First-principles data

Crystal  Space group  System  Functional  Remark  Al 2p binding energy shift with respect to the pristine bulk [eV]
wurtzite aluminum nitride  P6₃mc, no. 186  In_Al, charge 0, atom: Al with 4 N at 1.89 to 1.92 Å, 5.0 Å from the defect  HSE06 ΔSCF on r²SCAN geometries  such values missed their lab check, which had only other elements  0.09